Computed values

Within r2SCAN meta-GGA, HfSi₂N₄ (Cmce) is found to have a density of 6.45 g/cm³, an energy above competing phases of 222 meV/atom and a cohesive energy of 6.24 eV/atom.
Within r2SCAN meta-GGA, a (321)-oriented D8m pentatungsten trisilicide surface is found to have a work function of 4.45 eV.